We ran r²SCAN on Zr2LiS4 (P2/m, No. 10) and found that its heat of formation is -1.81 eV/atom.
We ran LDA on In4Se3 (R-3m, No. 166) and found that its heat of formation is -0.41 eV/atom.